Within DFT-PBEsol, YZn3InO6 (R3m) is found to have an incompressibility of 124 GPa.
Within hybrid DFT (HSE06), Ti3Pt2Ga (P4/mmm) is found to have an incompressibility of 180 GPa.
Within PET-OMAD-S (machine-learned potential), Cd2Hg2Se3Te (R3m) is found to have an incompressibility of 47 GPa.
Within SevenNet-l3i5 (machine-learned potential), LaIrPt (Imma) is found to have an incompressibility of 154 GPa.
Mg2Si2P3As (C2) was studied in PET-OMat-S (machine-learned potential), where its incompressibility equals 67 GPa.
ZnCo2In (P4/mmm) was studied in hybrid DFT (HSE06), where its incompressibility equals 161 GPa.
Within HSE03, Nb3V2Zn (Cmmm) (remark: doubtful: it relaxed to a cell whose proportions differ from the given one's by over 8%) is found to have an incompressibility of 165 GPa.
Within DFT-PBEsol, Li4SrAs2 (R-3m) is found to have an incompressibility of 39 GPa.
Within Stillinger-Weber (force field), Hg3S2Se (Cmc21) is found to have an incompressibility of 62 GPa.
Within DFT-PBEsol, LaYSe3 (Fdd2) is found to have an incompressibility of 39 GPa.
Within DFT-PBEsol, Ti6AgSb2 (P-62m) is found to have an incompressibility of 127 GPa.
Within DFT-PBEsol, low cristobalite (silicon(IV) oxide) is found to have an incompressibility of 14 GPa. Experiment gives it a bulk modulus of 11.5 GPa (α-cristobalite (cristobalite I)).
Within DFT (r2SCAN), Co3RhSi8 (Pm-3m) is found to have an incompressibility of 197 GPa.
Within DFT-PBEsol, MgHfAsP (P2/m) is found to have an incompressibility of 90 GPa.
Within DFT-PBEsol, Lu2Ni2GeSi (P-6m2) is found to have an incompressibility of 120 GPa.
Within hybrid DFT (HSE06), NbMo2C2 (R-3m) is found to have an incompressibility of 307 GPa.